Computed values

DFT (LDA) gives TaW$_{3}$Mo$_{4}$ in P2/m, #10 a ΔE$_{f}$ of -0.06 eV atom⁻¹.
SOGGA gives a neutral Au-on-Br antisite (site 2 of 2) in Cs$_{4}$AuBr$_{3}$ in Cmmm, #65 (32-atom supercell, elemental reference states) (remark: doubtful: it includes the strain energy of another functional's geometry) a formation enthalpy of 3.76 eV.